crystal; space group; method; result
FeB-type CuY; -; r²SCAN; "spin polarization of the current (negative for minority spin) 0.00 %; ω_p,min over all directions 2.90 eV; max. eigenvalue of the ω_p tensor 3.26 eV; ρ × λ 20.2 10⁻¹⁶ Ω m²; resistivity–mean free path product along the most favorable axis 17.4 10⁻¹⁶ Ω m²; product of bulk resistivity and mean free path along the least favourable axis 22.0 10⁻¹⁶ Ω m²"
Rh3TiMg2; Cmmm; r²SCAN; "spin polarization of the current (negative for minority spin) 0.00 %; ω_p,min over all directions 4.35 eV; max. eigenvalue of the ω_p tensor 4.51 eV; ρ × λ 15.7 10⁻¹⁶ Ω m²; resistivity–mean free path product along the most favorable axis 15.6 10⁻¹⁶ Ω m²; product of bulk resistivity and mean free path along the least favourable axis 16.0 10⁻¹⁶ Ω m²"
Ni9Mn2W; P4/mmm; r²SCAN; "spin polarization of the current (negative for minority spin) 0.00 %; ω_p,min over all directions 0.91 eV; max. eigenvalue of the ω_p tensor 2.99 eV; ρ × λ 21.1 10⁻¹⁶ Ω m²; resistivity–mean free path product along the most favorable axis 14.6 10⁻¹⁶ Ω m²; product of bulk resistivity and mean free path along the least favourable axis 177.7 10⁻¹⁶ Ω m²"
Sc2Rh3Ga; R-3m; r²SCAN; "spin polarization of the current (negative for minority spin) 0.00 %; ω_p,min over all directions 3.07 eV; max. eigenvalue of the ω_p tensor 5.37 eV; ρ × λ 15.0 10⁻¹⁶ Ω m²; resistivity–mean free path product along the most favorable axis 9.2 10⁻¹⁶ Ω m²; product of bulk resistivity and mean free path along the least favourable axis 22.0 10⁻¹⁶ Ω m²"
CuRhZr2; P2_1/m; r2SCAN+rVV10; "spin polarization of the current (negative for minority spin) 0.00 %; Fermi velocity (RMS average) 3.32 10⁵ m/s; ω_p,min over all directions 2.83 eV; ρ × λ 20.0 10⁻¹⁶ Ω m²; resistivity–mean free path product along the most favorable axis 17.9 10⁻¹⁶ Ω m²; product of bulk resistivity and mean free path along the least favourable axis 21.9 10⁻¹⁶ Ω m²"
GaCo4Fe3; P4/mmm; r²SCAN; "spin polarization of the current (negative for minority spin) 98 %; ω_p,min over all directions 5.54 eV; max. eigenvalue of the ω_p tensor 5.90 eV; ρ × λ 14.7 10⁻¹⁶ Ω m²; resistivity–mean free path product along the most favorable axis 14.5 10⁻¹⁶ Ω m²; product of bulk resistivity and mean free path along the least favourable axis 14.9 10⁻¹⁶ Ω m²"
Al3Co2; I4/mmm; r²SCAN; "spin polarization of the current (negative for minority spin) 0.00 %; ω_p,min over all directions 1.48 eV; max. eigenvalue of the ω_p tensor 4.43 eV; ρ × λ 20.5 10⁻¹⁶ Ω m²; resistivity–mean free path product along the most favorable axis 15.1 10⁻¹⁶ Ω m²; product of bulk resistivity and mean free path along the least favourable axis 75.3 10⁻¹⁶ Ω m²"
Al5Rh4Ta; P4/mmm; r²SCAN; "spin polarization of the current (negative for minority spin) 0.00 %; ω_p,min over all directions 3.48 eV; max. eigenvalue of the ω_p tensor 3.97 eV; ρ × λ 20.0 10⁻¹⁶ Ω m²; resistivity–mean free path product along the most favorable axis 17.6 10⁻¹⁶ Ω m²; product of bulk resistivity and mean free path along the least favourable axis 27.5 10⁻¹⁶ Ω m²"
Al4FeMn; P4/mmm; r²SCAN; "spin polarization of the current (negative for minority spin) 0.00 %; ω_p,min over all directions 0.50 eV; max. eigenvalue of the ω_p tensor 3.12 eV; ρ × λ 32.1 10⁻¹⁶ Ω m²; resistivity–mean free path product along the most favorable axis 21.8 10⁻¹⁶ Ω m²; product of bulk resistivity and mean free path along the least favourable axis 580.4 10⁻¹⁶ Ω m²"
Al3Cu2Sr; Cmcm; r²SCAN; "spin polarization of the current (negative for minority spin) 0.00 %; ω_p,min over all directions 2.21 eV; max. eigenvalue of the ω_p tensor 3.64 eV; ρ × λ 32.4 10⁻¹⁶ Ω m²; resistivity–mean free path product along the most favorable axis 25.2 10⁻¹⁶ Ω m²; product of bulk resistivity and mean free path along the least favourable axis 52.9 10⁻¹⁶ Ω m²"
Zn6Rh5Mn; Immm; r²SCAN; "spin polarization of the current (negative for minority spin) 0.00 %; ω_p,min over all directions 3.93 eV; max. eigenvalue of the ω_p tensor 4.45 eV; ρ × λ 17.0 10⁻¹⁶ Ω m²; resistivity–mean free path product along the most favorable axis 15.2 10⁻¹⁶ Ω m²; product of bulk resistivity and mean free path along the least favourable axis 19.1 10⁻¹⁶ Ω m²"
ScCoAl; Amm2; r²SCAN; "spin polarization of the current (negative for minority spin) 0.00 %; ω_p,min over all directions 1.23 eV; max. eigenvalue of the ω_p tensor 1.88 eV; ρ × λ 32.7 10⁻¹⁶ Ω m²; resistivity–mean free path product along the most favorable axis 24.8 10⁻¹⁶ Ω m²; product of bulk resistivity and mean free path along the least favourable axis 60.3 10⁻¹⁶ Ω m²"
Al4Ir3Mn; Pmmm; r²SCAN; "spin polarization of the current (negative for minority spin) -6 %; ω_p,min over all directions 3.30 eV; max. eigenvalue of the ω_p tensor 5.14 eV; ρ × λ 16.5 10⁻¹⁶ Ω m²; resistivity–mean free path product along the most favorable axis 11.3 10⁻¹⁶ Ω m²; product of bulk resistivity and mean free path along the least favourable axis 26.9 10⁻¹⁶ Ω m²"
Co4Al3Si; P4/mmm; r²SCAN; "spin polarization of the current (negative for minority spin) 33 %; ω_p,min over all directions 4.40 eV; max. eigenvalue of the ω_p tensor 4.59 eV; ρ × λ 14.3 10⁻¹⁶ Ω m²; resistivity–mean free path product along the most favorable axis 14.3 10⁻¹⁶ Ω m²; product of bulk resistivity and mean free path along the least favourable axis 14.4 10⁻¹⁶ Ω m²"
Ir2Ni3; R-3m; r²SCAN; "spin polarization of the current (negative for minority spin) 14 %; ω_p,min over all directions 4.95 eV; max. eigenvalue of the ω_p tensor 6.95 eV; ρ × λ 6.4 10⁻¹⁶ Ω m²; resistivity–mean free path product along the most favorable axis 5.5 10⁻¹⁶ Ω m²; product of bulk resistivity and mean free path along the least favourable axis 9.5 10⁻¹⁶ Ω m²"
CoNbSi; Pnma; r²SCAN; "spin polarization of the current (negative for minority spin) 0.00 %; ω_p,min over all directions 1.28 eV; max. eigenvalue of the ω_p tensor 1.84 eV; ρ × λ 46.6 10⁻¹⁶ Ω m²; resistivity–mean free path product along the most favorable axis 36.0 10⁻¹⁶ Ω m²; product of bulk resistivity and mean free path along the least favourable axis 66.1 10⁻¹⁶ Ω m²"
Ni2TiIn; Fm-3m; r²SCAN; "spin polarization of the current (negative for minority spin) 0.00 %; ω_p,min over all directions 3.96 eV; max. eigenvalue of the ω_p tensor 3.96 eV; ρ × λ 10.3 10⁻¹⁶ Ω m²; resistivity–mean free path product along the most favorable axis 10.3 10⁻¹⁶ Ω m²; product of bulk resistivity and mean free path along the least favourable axis 10.3 10⁻¹⁶ Ω m²"
L10 NiFe; -; r²SCAN; "spin polarization of the current (negative for minority spin) 38 %; ω_p,min over all directions 7.18 eV; max. eigenvalue of the ω_p tensor 7.52 eV; ρ × λ 6.5 10⁻¹⁶ Ω m²; resistivity–mean free path product along the most favorable axis 6.1 10⁻¹⁶ Ω m²; product of bulk resistivity and mean free path along the least favourable axis 7.4 10⁻¹⁶ Ω m²"
Al8Mn4U; I4/mmm; r²SCAN; "spin polarization of the current (negative for minority spin) 34 %; ω_p,min over all directions 3.19 eV; max. eigenvalue of the ω_p tensor 3.70 eV; ρ × λ 18.8 10⁻¹⁶ Ω m²; resistivity–mean free path product along the most favorable axis 18.2 10⁻¹⁶ Ω m²; product of bulk resistivity and mean free path along the least favourable axis 20.2 10⁻¹⁶ Ω m²"
Ni6Sc3Ge2; Im-3m; r²SCAN; "spin polarization of the current (negative for minority spin) 0.00 %; ω_p,min over all directions 1.68 eV; max. eigenvalue of the ω_p tensor 1.68 eV; ρ × λ 32.1 10⁻¹⁶ Ω m²; resistivity–mean free path product along the most favorable axis 32.1 10⁻¹⁶ Ω m²; product of bulk resistivity and mean free path along the least favourable axis 32.1 10⁻¹⁶ Ω m²"
Al5Mn2; P6_3/mmc; r²SCAN; "spin polarization of the current (negative for minority spin) 0.00 %; ω_p,min over all directions 1.92 eV; max. eigenvalue of the ω_p tensor 2.05 eV; ρ × λ 40.5 10⁻¹⁶ Ω m²; resistivity–mean free path product along the most favorable axis 36.1 10⁻¹⁶ Ω m²; product of bulk resistivity and mean free path along the least favourable axis 43.1 10⁻¹⁶ Ω m²"
InCuPt2; P4/mmm; r²SCAN; "spin polarization of the current (negative for minority spin) 0.00 %; ω_p,min over all directions 4.61 eV; max. eigenvalue of the ω_p tensor 6.22 eV; ρ × λ 15.3 10⁻¹⁶ Ω m²; resistivity–mean free path product along the most favorable axis 11.4 10⁻¹⁶ Ω m²; product of bulk resistivity and mean free path along the least favourable axis 18.4 10⁻¹⁶ Ω m²"
Heusler SnHfCo2; -; r²SCAN; "spin polarization of the current (negative for minority spin) 100 %; ω_p,min over all directions 3.33 eV; max. eigenvalue of the ω_p tensor 3.33 eV; ρ × λ 27.6 10⁻¹⁶ Ω m²; resistivity–mean free path product along the most favorable axis 27.6 10⁻¹⁶ Ω m²; product of bulk resistivity and mean free path along the least favourable axis 27.6 10⁻¹⁶ Ω m²"
Al7Fe5Y; Imm2; r²SCAN; "spin polarization of the current (negative for minority spin) 22 %; ω_p,min over all directions 2.31 eV; max. eigenvalue of the ω_p tensor 3.75 eV; ρ × λ 22.0 10⁻¹⁶ Ω m²; resistivity–mean free path product along the most favorable axis 15.9 10⁻¹⁶ Ω m²; product of bulk resistivity and mean free path along the least favourable axis 34.6 10⁻¹⁶ Ω m²"